Formula  Case  Functional  Remark  ε_HOMO of the starting slab relative to the vacuum level [eV]  Lowest unoccupied energy level of the starting slab with respect to vacuum [eV]  Change in outward electric dipole moment per cell on forming the activated complex from the unreacted surface [e Å]
α-cristobalite SiO₂(101) with a single-silanol density of 4.9 nm⁻²  reaction Al-O-H* + ZrCl4 → Al-O-ZrCl3* + HCl (next cycle's ligand exchange; following O-H* + AlMe3 → O-AlMe2* + CH4 and then O-AlMe2* + H2O → O-AlMe(OH)* + CH4 and then O-AlMe(OH)* + H2O → O-Al(OH)2* + CH4; the grafted Al is bonded to one O and one OH of the surface), computational cell spanning 1.63 nm^2  r2SCAN+rVV10  the starting surface has a lower form  -7.56  -1.39  -0.49